{"compound": "cubic Si", "space_group": "Fd-3m", "system": "Ir substituting for Si at the interstitial-type Frank partial, Burgers vector 1/3⟨111⟩, line along ⟨110⟩, fault plane (111), core structure: 5/7 ring, with every atom fourfold, one defect per 15.4 Å of line", "method": "HSE06 on r2SCAN geometries", "remark": "the same calculation in r2SCAN missed its lab check", "binding energy to the dislocation (positive = attractive) at a Fermi level 0.19 eV above the VBM [eV]": 1.01, "binding energy to the dislocation (positive = attractive) at a Fermi level 0.8 eV above the VBM [eV]": 1.47}
{"compound": "cubic GaAs", "space_group": "F-43m", "system": "Zn_i at the Ga core of the Lomer edge dislocation, Burgers vector 1/2⟨110⟩, line along ⟨110⟩, glide plane (001), core structure: 5/7 ring, one defect per 16.0 Å of line", "method": "dielectric-dependent r2SCAN hybrid on r2SCAN geometries", "remark": "the same calculation in r2SCAN missed its lab check in Si; may be much too strong, as the cell's other dislocations add to the shear; includes the potential of a charged line, which depends on the cell; the crystal between the cell's cores is strongly sheared", "defect–dislocation interaction energy at defect charge q = +2, with attraction counted as positive [eV]": 1.46}
{"compound": "hexagonal SiC", "space_group": "P6_3mc", "system": "Ni replacing Si at the C-core Frank partial of vacancy type, 4H polytype, Burgers vector 1/4[0001], line along ⟨11-20⟩, fault plane (0001), lowest core structure found, one defect per 12.3 Å of line", "method": "r2SCAN", "remark": "this method missed its lab check in Si; the core shifts or is rebuilt, so it depends on the defects' spacing", "binding energy to the dislocation (positive = attractive) for a mid-gap Fermi level, charge state 0 at the core and -1 in the bulk [eV]": 2.14, "defect–dislocation interaction energy at defect charge q = +1, with attraction counted as positive [eV]": 3.00, "defect–dislocation interaction energy at defect charge q = 0, with attraction counted as positive [eV]": 2.68, "defect–dislocation interaction energy at defect charge q = -1, with attraction counted as positive [eV]": 1.83}
{"compound": "cubic GaP", "space_group": "F-43m", "system": "Zn interstitial at the P-core 30° Shockley partial dislocation, Burgers vector 1/6⟨112⟩, line along ⟨110⟩, glide plane (111), core structure: glide set, with its core atoms paired along the line, one defect per 15.4 Å of line", "method": "HSE06 on r2SCAN geometries", "remark": "the same calculation in r2SCAN missed its lab check in Si", "binding energy to the dislocation (positive = attractive) at a Fermi level 0.36 eV above the VBM [eV]": 1.00, "binding energy to the dislocation (positive = attractive) at a Fermi level 1.34 eV above the VBM [eV]": 2.80}